DFT results

Pca2_1 HfO2 with 12.5 cat.% Al clustered on adjacent cation sites and compensating V_O on 3.12% of O sites, uniform P → −P switching, polar ↔ spacer layer conversion, unstressed Hf28Al4O62 cell by HSE06 on r2SCAN+rVV10 geometries (remark: not checked against measurements) -> polarisation switching barrier 59.7 meV per formula unit
vacant O site near the boundary between non-crystalline HfO2 and non-crystalline InGaZnO4, layer: amorphous HfO2, distance from interface 1: 5.7 Å, bonded atoms: 3 Hf, Fermi level: VBM of a-InGaZnO4, reference: O2 molecules by HSE06 hybrid DFT (remark: one site in one model; a lower structure may be missing; not checked against measurements) -> E_form(q = +2) -3.48 eV
single gas-phase pair of neutral C and Br atoms, unrestricted formalism, lowest electronic state obtained by scalar-relativistic r2SCAN -> ⟨S²⟩(R = 0.4 Å) 3.75, ⟨S²⟩(R = 0.45 Å) 3.75, ⟨S²⟩(R = 0.5 Å) 3.75, ⟨S²⟩(R = 0.6 Å) 3.75, ⟨S²⟩(R = 0.7 Å) 3.76, ⟨S²⟩(R = 0.8 Å) 0.76
CH3F adsorbed on the clean W(110) surface, undissociated, 0.88 molecules/nm² by vdW-DF2 (remark: the same calculation in r2SCAN+rVV10 missed its lab check) -> E_slab+ads − E_slab − E_ads,free -0.29 eV
Ni(CO)4 on Al/Ni-terminated NiAl(110) in the presence of preadsorbed CH3 (3.2 × 10¹⁴ cm⁻²), 0.94 nm² surface supercell by r2SCAN+rVV10//rev-vdW-DF2 (remark: the same calculation in rev-vdW-DF2 missed its lab check on clean surfaces; it may split as it lands) -> chemisorption or physisorption energy (negative if bound) -2.28 eV
α-BeO, Ti substitutional on Be by HSE06 hybrid DFT (remark: this method missed its lab check on levels) -> emission linewidth at 300 K for hole capture by the 0 charge state 0.84 eV
single gas-phase pair of neutral Na and V atoms, most stable electronic state found, E = 0 for the dissociated atoms by scalar-relativistic ωB97M-V (remark: not checked against measurements) -> interaction energy at a separation of 1.6 Å 4.602 eV, interaction energy at a separation of 1.8 Å 2.206 eV, interaction energy at a separation of 2 Å 0.775 eV, interaction energy at a separation of 2.2 Å -0.065 eV, interaction energy at a separation of 2.4 Å -0.526 eV, interaction energy at a separation of 2.6 Å -0.752 eV
gaseous WO(NH2)⁺, triplet, cation of: amidooxotungsten by r2SCAN-D4//ωB97X-D3(BJ) (remark: the singlet is spin-contaminated, so the true gap may differ much; a ground state's spin is unsure) -> relative electronic energy of the singlet (triplet = 0) 0.17 eV